Computed values

r2SCAN gives Tb3In5S12 (P2_1/m, monoclinic) a conduction-band density-of-states effective mass of 1.3 m0, an effective density of states in the conduction band at 300 K of 3.6e+19 per cm³, an energy difference between the first and second conduction bands of 0.03 eV, a hole effective mass mh* of 2.9 m0, an effective hole mass for density of states calculations of 4.9 m0 and an effective density of states in the valence band at 300 K of 2.7e+20 per cm³.
r²SCAN+rVV10 predicts that elpasolite Cs2KScCl6 (Fm-3m) has a highest Cl NQR frequency of 4.17 MHz.
r2SCAN predicts that La2Ga3Ge (P-6m2, hexagonal) has a Fermi-level density of states of 0.41 per eV per atom.
r2SCAN gives MgHf4Co5 (P4/mmm) a logarithmic volume derivative of the magnetic moment of 1.47 and a bulk modulus of 130 GPa.
r2SCAN gives Nb3AuZn (P2_13, cubic) a Nb 4d electron count per atom (filled states) of 4.4, a barycentre of the filled part of the Nb 4d band referenced to the Fermi energy of -1.86 eV, an Au 5d electron count per atom (filled states) of 9.5, a barycentre of the filled part of the Au 5d band referenced to the Fermi energy of -5.70 eV, a Zn 3d electron count per atom (filled states) of 9.9 and a barycentre of the filled part of the Zn 3d band referenced to the Fermi energy of -7.51 eV.
r²SCAN+rVV10 predicts that RaPdCl6 (R-3m, rhombohedral) has a hole effective mass in the ab plane of 1.2 m0 and a mh* (∥ c) of 4.2 m0.
r²SCAN+U+rVV10 gives KCoRhCl6 (C2, monoclinic) an electron effective mass at 7° from c* of 5.2 m0, an electron effective mass in a direction tilted 7 degrees from the a axis of 8.3 m0 and an electron effective mass along [010] of 9.5 m0.
r²SCAN + SOC predicts that Y3Co2Cu (P4/mmm, tetragonal) has an orbital magnetic moment of cobalt with spins along c of 0.052 μB and a Co orbital magnetic moment (spin quantization axis along a) of 0.053 μB.
r2SCAN predicts that Sr3HfGe2O9 (P-3m1, trigonal) has an E_above_hull of 36 meV/atom, an atomisation energy per atom of 5.87 eV/atom, a density ρ of 6.80 g/cc and a ΔEf with SOC of -2.861 eV/atom.
r2SCAN predicts that Nb3Ru5 (Cmmm, orthorhombic) has an ε1 at 633 nm of 14 and an Im(ε) at 633 nm of 36.
r²SCAN+rVV10 gives Hf2Te3 (C2/m, monoclinic) a ⟨V_Bader⟩(Hf) of 15.7 Å³ and a ⟨V_Bader⟩(Te) of 35.3 Å³.
r2SCAN predicts that CuMg5O6 (C2/m, monoclinic) has a ⟨V_Bader⟩(Cu) of 9.0 Å³, a ⟨V_Bader⟩(Mg) of 4.5 Å³ and a ⟨V_Bader⟩(O) of 13.5 Å³.
r²SCAN+rVV10 predicts that C5H7ClN2NiO4 (Pna2_1, orthorhombic) has an E_f of -0.6 eV/atom.
r²SCAN+rVV10 predicts that FrBiCl14 (P1, triclinic) has an E_f of -0.7 eV/atom.
r2SCAN gives CrMnRu (Imma, orthorhombic) a total magnetic moment per atom of 0.2 μ_B/atom.
r²SCAN+rVV10 predicts that cubic perovskite cesium calcium chloride has an EFG tensor eigenvalue Vzz for Cs of 0.00 ×10²¹ V/m², an EFG tensor eigenvalue Vzz for Ca of 0.00 ×10²¹ V/m², an EFG tensor eigenvalue Vzz for Cl of 3.09 ×10²¹ V/m², an EFG asymmetry (Cl) of 0.00, a Cl quadrupolar coupling constant CQ (absolute value) of 6.11 MHz and a highest Cl NQR frequency of 3.05 MHz.
r²SCAN+U gives FrMnGaF6 (Imma, orthorhombic) a conduction-band effective mass of 0.47 m0.
r²SCAN+U predicts that iron tetrafluoride (P2_12_12_1, orthorhombic) has a G-modulus of 20.7 GPa, a Young's modulus of elasticity of 50.5 GPa, a Poisson ratio of 0.22, a density ρ of 3.56 g/cc, a bulk modulus of 28.8 GPa and a Ranganathan–Ostoja-Starzewski anisotropy index of 1.7.
r²SCAN+rVV10 gives Pb5CdTe6 (C2/m, monoclinic) a calculated Eg of 0.5 eV.
r²SCAN+rVV10 shifted to the HSE06 gap gives Ho2Se3 (Fddd) a static refractive index n(0) of 2.56, an ε_inf of 6.56, a real refractive index (589 nm) of 2.81, a birefringence in the long-wavelength limit of 0.010, a refractive-index anisotropy at 589 nm of 0.007 and a photon energy at which the direct absorption coefficient reaches 1 μm⁻¹ of 2.74 eV.
r2SCAN gives LaY6In (P4/mmm) an elastic stiffness C11 of 58.2 GPa, an elastic stiffness C12 of 28.0 GPa, an elastic stiffness C13 of 31.2 GPa, an elastic stiffness C33 of 62.3 GPa, an elastic stiffness C44 of 37.1 GPa and an elastic stiffness C66 of 33.5 GPa.
HSE06 gives AcBi2O4At (P4/mmm) a calculated smallest direct band-gap energy Eg,dir of 1.58 eV, a calculated E_gap with SO coupling of 0.42 eV and a calculated direct band gap with SOC of 0.42 eV.
r2SCAN gives Sr3Rh4Ga2 (C2/m, monoclinic) a dNN(Rh–Ga) of 2.50 angstrom and a dNN(Sr–Rh) of 3.07 angstrom.
r²SCAN+U+rVV10 gives NaPbCrCl6 (P-31c, trigonal) a total magnetic moment per atom of 0.3 μ_B/atom.
r2SCAN gives La2C2S (C2/c) a La 5d electron count per atom (filled states) of 1.8, a La 4f electron count per atom (filled states) of 0.2, a barycentre of the filled part of the La 4f band referenced to the Fermi energy of -2.40 eV, a C 2p electron count per atom (filled states) of 3.0, a S 3p electron count per atom (filled states) of 4.7 and a barycentre of the filled part of the S 3p band referenced to the Fermi energy of -3.78 eV.
r²SCAN+rVV10 predicts that SrSnS2 (P21/c) has a dNN(Sn–S) of 2.57 angstrom and a dNN(Sr–S) of 3.00 angstrom.
r²SCAN+rVV10 gives K2UO2Br4 (C2/m, monoclinic) a Br quadrupolar coupling constant CQ (absolute value) of 93.1 MHz and a highest Br NQR frequency of 49.7 MHz.
r²SCAN+U predicts that Fr2RbMnO4 (Imm2, orthorhombic) has a calculated Eg of 2.3 eV.
r2SCAN gives La2Fe2GeSi (P4mm, tetragonal) an elastic stiffness C11 of 123 GPa, an elastic stiffness C12 of 35.5 GPa, an elastic stiffness C13 of 49.8 GPa, an elastic stiffness C33 of 84.6 GPa, an elastic stiffness C44 of 21.5 GPa and an elastic stiffness C66 of 57.8 GPa.
r2SCAN predicts that Ti5VRu6 (Immm) has a dNN(Ti–Ru) of 2.62 angstrom and a dNN(V–Ru) of 2.62 angstrom.
r²SCAN+rVV10 gives C8H6ClNO2 (P2_12_12_1, orthorhombic) a dNN(H–N) of 1.03 angstrom, a dNN(C–H) of 1.08 angstrom, a dNN(C–O) of 1.24 angstrom, a first-neighbor distance r(C–C) of 1.39 angstrom and a dNN(C–Cl) of 1.74 angstrom.
r2SCAN gives Mn2GaSe4 (Fd-3m, cubic) an E_f of -0.8 eV/atom.